Calculated properties

At the PET-OMat-S (machine-learned potential) level, SnSeTe [C2/m] (remark: doubtful: it relaxed to a cell whose proportions differ from the given one's by over 8%) shows a softest optical mode frequency at q = 0 (negative if unstable) of 46.79 cm^-1.
At the DFT (r2SCAN) level, Li3NbTe4 [P-43m] shows a softest optical mode frequency at q = 0 (negative if unstable) of 34.43 cm^-1, a Tr(κL)/3 at 300 K of 1.300 W m-1 K-1 and an average lattice thermal conductivity of the isotopically pure crystal at 300 K of 1.313 W m-1 K-1.
According to PET-OMat-S (machine-learned potential), Ni5SiAs [P4/mmm] (-0.5% uniaxial strain along [001]) has a softest optical mode frequency at q = 0 (negative if unstable) of 138.4 cm^-1.
According to SevenNet-l3i5 (machine-learned potential), the Hf-Pt-Zn-Hg compound Hf2Pt2ZnHg [C2/m] (under biaxial strain of +1.6% in the (001) plane) has a softest optical mode frequency at q = 0 (negative if unstable) of 37.48 cm^-1.
According to DFT (PBEsol), titanium niobium carbide (Ti4NbC4) [I4/m] has a softest optical mode frequency at q = 0 (negative if unstable) of 181.3 cm^-1.
According to SevenNet-l3i5 (machine-learned potential), ruthenium palladium silicide (Ru5PdSi4) [P4/mmm] has a softest optical mode frequency at q = 0 (negative if unstable) of 23.13 cm^-1.
According to DFT (r2SCAN), the Li-Cu compound Li5Cu [P4/mmm] has a softest optical mode frequency at q = 0 (negative if unstable) of 68.08 cm^-1.
At the DFT (r2SCAN) level, B20 PtAl [P213] (+0.8% biaxial strain in the (111) plane) shows a softest optical mode frequency at q = 0 (negative if unstable) of 95.40 cm^-1.
At the HSE06+D3(BJ) level, indium gallium sulfide (InGaS2) [R3m] (uniaxial strain ε = -0.5% along [0001]) shows a softest optical mode frequency at q = 0 (negative if unstable) of 26.91 cm^-1.
According to DFT (PBEsol), TiNiGa [P-62m] (-0.5% biaxial strain in the (10-10) plane) has a softest optical mode frequency at q = 0 (negative if unstable) of 129.8 cm^-1.
At the PET-MAD-S 1.6 (machine-learned potential) level, K2CaCdSb2 [P-4m2] (+2.4% uniaxial strain along [100], other dimensions held) shows a softest optical mode frequency at q = 0 (negative if unstable) of 65.59 cm^-1.
At the DFT (r2SCAN) level, Cd3Zn3S5Te [P3m1] shows a softest optical mode frequency at q = 0 (negative if unstable) of 18.64 cm^-1.
According to DFT (PBEsol), niobium titanium aluminum boride (NbTi2AlB) [P4/mmm] (constrained to the HfTi2AlB lattice) has a softest optical mode frequency at q = 0 (negative if unstable) of 151.5 cm^-1.
According to MACE-MPA-0 (machine-learned potential), the Zr-Co-Cu compound Zr4CoCu [Cmmm] has a softest optical mode frequency at q = 0 (negative if unstable) of 13.81 cm^-1.
At the DFT (PBEsol) level, indium gallium aluminum antimonide (In4GaAl3Sb8) [I-4m2] shows a softest optical mode frequency at q = 0 (negative if unstable) of 32.05 cm^-1, a Tr(κL)/3 at 300 K of 11.62 W m-1 K-1, a 300 K lattice thermal conductivity (LTC) transverse to the c axis of 11.79 W m-1 K-1, a κL,c(300 K) of 11.26 W m-1 K-1 and an average lattice thermal conductivity of the isotopically pure crystal at 300 K of 11.68 W m-1 K-1.
According to r²SCAN+D3(BJ), Cu2TeI6 [R-3] has a softest optical mode frequency at q = 0 (negative if unstable) of 35.05 cm^-1.
According to PET-MAD-S 1.6 (machine-learned potential), pyrite-type SnO2 (uniaxial strain ε = -0.5% along [111]) has a softest optical mode frequency at q = 0 (negative if unstable) of 108.1 cm^-1.
At the DFT (PBEsol) level, SrHN [Cmcm] shows a softest optical mode frequency at q = 0 (negative if unstable) of 109.0 cm^-1.
At the hybrid DFT (HSE06) level, MnCoZn4 [P4/mmm] (remark: doubtful) shows a softest optical mode frequency at q = 0 (negative if unstable) of 88.98 cm^-1.
According to DFT (PBEsol), the Ta-Au compound Ta2Au [Fmmm] has a softest optical mode frequency at q = 0 (negative if unstable) of 68.90 cm^-1.
According to DFT (PBEsol), KCsLiVTe4 [I-4] has a softest optical mode frequency at q = 0 (negative if unstable) of 20.44 cm^-1.
According to DFT (PBEsol), Cu3Ti-type SnCu3 (under biaxial strain of +0.8% in the (001) plane) has a softest optical mode frequency at q = 0 (negative if unstable) of 94.04 cm^-1.
According to DFT (r2SCAN), HfRhCuSi2 [I-4m2] has a softest optical mode frequency at q = 0 (negative if unstable) of 99.16 cm^-1.
At the MACE-MPA-0 (machine-learned potential) level, molybdenum chromium nitride (MoCrN) [P4/nmm] shows a softest optical mode frequency at q = 0 (negative if unstable) of 98.10 cm^-1.